Formula, Functional, Remark, Energy of reaction with all species adsorbed separately [eV]
CH3CH2CH2_ads → CH3CHCH2_ads + H_ads on silicon-terminated tetragonal WSi2(112), optB88-vdW//rev-vdW-DF2, not checked against measurements, 0.22
the reaction CH3CCHC(CH2)O* → CH3CCHCCH2* + O* on Si-terminated NiSi2(111), RPBE//rev-vdW-DF2, not checked against measurements, 0.01